With r²SCAN+rVV10, we obtain for WS4 (Cm) (NSP calculation) an energy of formation of -0.50 eV/atom.

With r²SCAN, we obtain for LaFeSiH (P4/nmm) a density of 5.60 g/cm³, an energy above competing phases of 18 meV/atom, a cohesive energy of 4.50 eV/atom and a states at Fermi level of 0.11 per eV per atom.

With r²SCAN with spin-orbit coupling in second variation, we obtain for RbCrF4 (P4/mmm) an orbital moment of the most magnetic atom in r2SCAN of -0.029 μB.

Calculations on Gd2Ru2In (Immm) with r²SCAN yield a shear modulus of 33 GPa and a Young's modulus of 89 GPa.

With PBE, we obtain for LaOsP (P4/nmm) an energy of formation of -0.82 eV/atom.

Calculations on CaMn3Fe3P4 (P-6m2) with PBE yield a largest atomic moment of 1.91 μB, a magnetisation of 0.52 T, a size of the spin polarisation at Fermi level of 62 % and a lead of parallel spins over the best other order of 47 meV per magnetic atom.

With r²SCAN+rVV10, we obtain for LiH5TeO6 (P1) a volume of 8.6 Å³/atom.

With r²SCAN, we obtain for LiMgAlAs2 (P3m1) a density of 3.35 g/cm³ and a cohesive energy of 3.21 eV/atom.

With the learned potential PET-OMATPES, at its own relaxed structure and not DFT's, we obtain for Cs2Na2V2F11 (I4/mmm) a volume in a learned potential, at its own relaxed structure of 18.50 Å³ per atom, a formation energy in a learned potential, at its own relaxed structures of -3.103 eV per atom and an energy above rivals in a learned potential, at its own relaxed structures of 98 meV per atom.

Calculations on CsTaTe3 (P63/mmc) with HSEsol yield a density of 6.41 g/cm³ and an energy above competing phases of 19 meV/atom.

With r²SCAN, we obtain for Sr13Ni2Zn2 (Immm) (no spin) a density of 3.24 g/cm³, a cohesive energy of 2.07 eV/atom and a states at Fermi level of 0.728 per eV per atom.

With r²SCAN+rVV10, we obtain for BCl3 (P6_3/m) an energy of formation of -1.17 eV/atom.

With r²SCAN+U, we obtain for BeMnF4 (I-42m) a computed least direct gap of 5.96 eV.

With HSEsol, we obtain for CsBi2Br7 (P4_2/m) a computed band gap of 3.85 eV.

With r²SCAN+rVV10, we obtain for Li2ZrCl6 (R-3) a net moment of 0.00 μB/atom.

With r²SCAN, we obtain for ReIr (Pmma) a density of 21.98 g/cm³, a cohesive energy of 7.65 eV/atom and a states at Fermi level of 0.45 per eV per atom.

Calculations on Ba2PdWO6 (Fm-3m) with r²SCAN yield a density of 7.78 g/cm³ and a cohesive energy of 5.73 eV/atom.

Calculations on Na2PtPb3 (Cmcm) with r²SCAN yield an energy of formation of -0.25 eV/atom.

With r²SCAN, we obtain for Li2AgO2 (C2/m) a density of 4.91 g/cm³ and an energy above competing phases of 91 meV/atom.

Calculations on CrB-type MoB with PBE yield a shear modulus of 193 GPa and a Young's modulus of 480 GPa. Experiment gives MoB (α, I41/amd) a Young's modulus of 345 GPa (298 K).

With r²SCAN+rVV10, we obtain for avogadrite (KBF4) (Pnma) a net moment of 0.00 μB/atom.

Calculations on Ca2Mn2AsF5 (I4mm) with r²SCAN+U yield a largest atomic moment of 4.00 μB, a magnetisation of 0.00 T and a lead of parallel spins over the best other order of -140 meV per magnetic atom.

Calculations on Mn5O6 (C2/m) with r²SCAN+U yield a volume of 11.4 Å³/atom.

Calculations on LiMnCrF6 (P4_2nm) with r²SCAN yield a net moment of 0.00 μB/atom. In experiments on LiMnCrF6 (phase not stated), the saturation moment per atom is 0.456 μB (4.2 K).

With PBE, we obtain for Ti3Nb3Sn2 (C222_1) a bulk modulus of 138 GPa.

With PBEsol, we obtain for Ti6PdSb2 (P-62m) (remark: metallic, and in good metals electrons carry most of the heat) a Debye mean of the sound speeds of 3.43 km/s, a highest sound speed in any direction of 5.86 km/s, a lowest sound speed in any direction of 2.81 km/s, an acoustic impedance of a polycrystal of 38.2 MRayl and a least lattice thermal conductivity at 300 K by Cahill's model of 0.87 W/(m K).

Calculations on PbHgF6 (R-3) with r²SCAN yield a density of 6.78 g/cm³, an energy above competing phases of -23 meV/atom and a cohesive energy of 2.97 eV/atom.

Calculations on LaIr3B2 (P6/mmm) with PBE yield a net moment of 0.00 μB/atom.

With r²SCAN, we obtain for Zr6CoTl2 (P-62m) an energy of formation of -0.20 eV/atom.

Calculations on Be2(PO4)F (P1) with r²SCAN yield a net moment of 0.00 μB/atom.

With DD-RSH-CAM with spin-orbit coupling, we obtain for K2PdH4 (I4/mmm) a computed band gap of 5.99 eV.

Calculations on LiCr2AsO6 (R3) with r²SCAN+U yield a net moment of 0.00 μB/atom.